First-principles data

We ran B2GP-PLYP-D3(BJ)//ωB97X-D3(BJ) on dissociative electron attachment to gas-phase BOBr yielding Br⁻ and BO (remark: not checked against measurements) and found that its thermochemical threshold E_th(0 K) is 1.11 eV.
We ran DD-RSH-CAM on Pt on Zn's site in wurtzite ZnO (P63mc) (remark: spin-orbit coupling matters here, and is left out; less sure for a partly filled d or f shell; the host's gap may be too wide) and found that its transition level ε(-1/0) measured from the VBM is 3.51 eV and its transition level ε(-1/0) measured down from the CBM is 0.43 eV.
We ran HSE06 on tungsten incorporated on the niobium sublattice (W(Nb)) in zeta-Nb2O5 (remark: a lower state may be missing; a charge may not be stable; a further charge may be stable) and found that its minimum stable charge state is -1 e.
When a Zn atom (bonded to 3 O and 1 H; to 4 O without the defect; 1.76 Å from the defect) at an O vacancy holding two H (charge 0; as two H on metals; the missing O was bonded to 1 In and 2 Ga; nearest metals Ga at 1.6 Å, In at 2.2 Å, Ga at 2.5 Å, Zn at 2.9 Å and Ga at 3.6 Å) in amorphous InGaZnO4 with a low mass density of 5.53 g cm⁻³ is calculated with LAK on r2SCAN geometries (remark: such values missed their lab check; a learned potential made the glass; the sign means little, as η is near 1), the nuclear quadrupole coupling constant C_Q of ⁶⁷Zn is 12.9 MHz.
When the gas-phase reaction Sn(OiPr)2 → Sn(OiPr) + OiPr is calculated with a collision-limit estimate on PBE0-D3(BJ) (remark: not checked against measurements), the upper bound on log10(k∞/s⁻¹) at 200 °C is -17.2, the upper bound on log10(k∞/s⁻¹) at 300 °C is -10.8 and the upper bound on log10(k∞/s⁻¹) at 400 °C is -6.2.
We ran HSE06 on a C atom (bonded to 1 F at 1.42 Å and 3 Si at 1.85 to 1.89 Å; bonded to the added F; 0.8 Å into the 4H-SiC from the interface) at a C dangling bond (backed by three Si) with added F (charge 0; 0.2 Å into the 4H-SiC from the interface) in a stack of 4H-SiC(11-20) with an overlayer of SiO2 (remark: one small model of the interface) and found that its ground-state IAO charge of C is -0.54 e.
We ran PBEsol ΔSCF on r2SCAN+rVV10 geometries on a surface N atom (bonded to 3 Al, and to Si of the adsorbate; 0.1 Å above the adsorbate-free surface's top heavy atom) beside reacted SiH2Cl2 (split into ClH2Si (on Al and N) and Cl (on Al)) on bare (10-10) face of AlN (adsorbed at an areal density of 1.08/nm²) (remark: its lab check passed, but had no case like this; other products may be lower) and found that its BE(N 1s) relative to E_vac of the surface prior to adsorption (single-line experimental calibration) is 402.53 eV and its ΔBE(N 1s) vs. the substrate peak is 1.18 eV.
We ran rev-vdW-DF2 on the reaction CH2CH* → C2H2* + H* on Al/Ir-terminated IrAl(110) (remark: this method missed its lab check) and found that its activation barrier relative to the adsorbed reactant is 0.52 eV.
When Cr on S's site in free-standing monolayer 2H-WS2 is calculated with r2SCAN+rVV10, the thermodynamically stable charge state with the Fermi level at mid-gap is 0.00 e.
When rhodium incorporated on the silicon sublattice (Rh(Si)) in β-Si3N4 (P63/m) (spin state with total moment 1 μB for defect charge -4 and 0 μB for defect charge -5) is calculated with DD-r2SCAN (remark: an unsure charge correction), the mass-weighted structural difference ΔQ = (Σ m_i ΔR_i²)^½ between charge states -4 and -5 is 2.24 amu^½ Å and the maximum displacement of any atom between the q = -4 and q = -5 geometries is 0.19 Å.
When Pca2₁ Hf0.5Zr0.5O2 with 6.25% La on cation sites, compensated by vacancies on 1.56% of O sites (ε_biax = 0%, (111) film, one Hf15Zr15La2O63 SQS, monodomain, axes: 1 long, 3 along P (P = 0 in fluorite)) is calculated with r2SCAN (remark: not checked against measurements), the stiffness matrix element C44 is 85 GPa, the stiffness matrix element C55 is 74 GPa and the stiffness matrix element C66 is 108 GPa.
We ran HSE06 ΔSCF on r2SCAN+rVV10 geometries on a C atom (in a molecule with no bond to the surface; bonded to 3 H and C; C-C 1.50 Å; one of 2 alike) of intact adsorbed (2,4-dimethylpentadienyl)(ethylcyclopentadienyl)ruthenium on SiO2 (amorphous, 4.1 surface OH per nm²) (adsorbed at an areal density of 0.69/nm²) (remark: its lab check passed, but had no case like this; one small patch, and a learned potential made the glass; the surface is metastable, as it has a lower form) and found that its BE(C 1s) relative to E_vac of the surface prior to adsorption (single-line experimental calibration) is 290.39 eV.
We ran r2SCAN+rVV10 on Pca2₁ Hf0.5Zr0.5O2 with 3.12% Pb on cation sites, compensated by vacancies on 1.56% of O sites (no applied stress, one quasirandom Zr16Hf15PbO63 supercell, single-domain homogeneous reversal by way of the T phase (P4_2/nmc)) and found that its anion switching displacement relative to the cations (mean) is 0.523 Å and its mean effective charge of an anion over its switching displacement is -1.98 e.
When an isolated pair of neutral Ge and Kr atoms (lowest electronic state found, head-on collision, by centre-of-mass energy) is calculated with scalar-relativistic PBE0 (remark: not checked against measurements), the turning-point distance for a collision energy of 1000 eV is 0.609 Å and the turning-point distance for a collision energy of 3000 eV is 0.4229 Å.
We ran HSE06 on r2SCAN+rVV10 geometries on α-PbO2-structured TiO2 with 1 N_O and 1 F_O substitutions in 8 formula units (fully optimized lattice, most stable atomic arrangement found) (remark: the same calculation in r2SCAN+rVV10 missed its lab check; these methods wrongly put other TiO2 phases below rutile; the α-PbO2-type cell's phonons weren't tested) and found that its energy difference ΔE relative to the rutile structure is 8.2 meV per formula unit.
We ran r2SCAN ΔSCF on r2SCAN+rVV10 geometries on a C atom (in C5MoO5; bonded to O, and to 3 Ir of the surface) of reacted Mo(CO)6 (split into C5MoO5 (on Ir and O) and CO (on Ir)) on Ir(111), with a quarter layer of O in fcc hollows (2×2) (coverage 0.98 per nm²) (remark: its lab check passed, but had no case like this; other products may be lower) and found that its E_B(C 1s) (E_F = 0, calibrated to one experimental line) is 285.55 eV.
When the InP(110) surface carrying 20.4 adsorbed fluorine atoms per nm², with no adsorbates beforehand (1.47 nm² supercell) is calculated with r2SCAN+rVV10 (remark: a rebuilt layer, which a real surface needn't reach), the mean Bader charge before modification of surface P bonded to 4 F of the added atoms is -0.82 e, the mean net atomic charge (Bader) after modification, surface P with 4 added F neighbours is 2.62 e, the initial mean bond distance to back-bonded In neighbors, intact bonds, for surface P that takes up 4 added F is 2.509 Å and the final mean length of surviving P–In back bonds at surface P coordinated by 4 added F is 2.648 Å.
We ran HSE06 on N_O in amorphous In-Ga oxide (In:Ga = 1:1) (site: O, original bond lengths: O–Ga 1.82 and 2.01 Å, O–In 2.16 and 2.20 Å) (remark: a learned potential made the glass; not checked against measurements, and a related check on crystals missed; one site in one model; includes a lasting rearrangement of the glass) and found that its transition level ε(-1/+1) measured from the VBM is 2.41 eV.
When the gas-phase reaction In(OEt)3 + H2S → In(OEt)2(SH) + EtOH is calculated with transition-state theory on PBE0-D3(BJ) (remark: not checked against measurements; the reactants first form a complex; the barrier from the reactants' complex may be much higher; at the collision or kT/h limit), the log10 k_eff (s⁻¹) per molecule at 100 Pa co-reactant pressure and 200 °C is 6.8.
We ran r2SCAN+rVV10//rev-vdW-DF2 on the surface step CCCCC* ⟶ CCCC* + C* on the silicon-terminated (112) facet of tetragonal WSi2 (remark: not checked against measurements; the surface itself rearranges) and found that its ΔE_rxn (species adsorbed separately) is 0.92 eV.
We ran r2SCAN+rVV10 on rev-vdW-DF2 geometries on an ordered monolayer of the thiol C18H38S (R-SH → RS* + H*, R = octadecyl, H* on a surface anion) on bare (001) surface of the monoclinic polymorph of WO3 (molecular coverage 3.69 nm⁻², 2 per periodic cell) (remark: not checked against measurements; protons moved, so the layer isn't quite the equation's product) and found that its reaction energy per molecule relative to the uncoated surface and gas-phase molecules (negative = favorable) is -2.46 eV.
We ran PBEsol on Ge (Fd-3m) (under uniaxial compression along [111], all other stress components relaxed) and found that its true stress in compression at 12% strain is 15.5 GPa, its true stress in compression at 14% strain is 16.5 GPa, its true stress in compression at 15% strain is 17.0 GPa, its true stress in compression at 16% strain is 16.8 GPa, its true stress in compression at 16.5% strain is 16.8 GPa and its true stress in compression at 17% strain is 16.3 GPa.
We ran PBE0-D3(BJ)//ωB97X-D3(BJ) on an intermediate of the gas-phase addition WO2Cl2 + HCHO → W(HCOO)(OH)Cl2 (singlet, whose only reacting bonds are the old H-C and the new C-O) (remark: not checked against measurements; strong spin-orbit coupling is left out) and found that its ΔH_298 with respect to the isolated reactants is -44.4 kJ/mol.
We ran r2SCAN+rVV10 on Ge at the S site of monolayer GeS in its puckered, phosphorene-type phase (free-standing) (remark: the same atoms are lower as another defect; not checked against measurements) and found that its formation energy when neutral (from diamond-structure Ge and α-S) is 2.50 eV, its E^f(q = 0) at the Ge-rich limit is 2.18 eV and its E^f(q = 0) at the S-rich limit is 2.82 eV.